r²SCAN+rVV10 gives an S atom (bonded to 2 O, and to 2 Ir of the surface) of intact adsorbed SO2 on bare (111)-oriented iridium surface (surface concentration Γ = 0.98 nm⁻²) a S-O bond length (min) of 1.44 Å, a longest S-O bond distance of 1.54 Å, a S(adsorbate)-Ir(surface) bond distance of 2.27 Å and a vertical distance above the highest heavy atom of the adsorbate-free surface of 1.9 Å.

rev-vdW-DF2 predicts that Cl abstraction from SiClN(C(CH3)(NCH3))(CH3)* by the Si-terminated NiSi2(111) surface to give SiN(C(CH3)(NCH3))(CH3)* and Cl* has a Si–Cl distance in the transition state, breaking bond of 2.57 Å, a ν_imag of the transition state (magnitude, slab frozen) of 152 cm^-1, a Q_ads^TS (Bader, net) of -0.54 e and a ZPE(TS) − ZPE(reactant state) of 0.00 eV.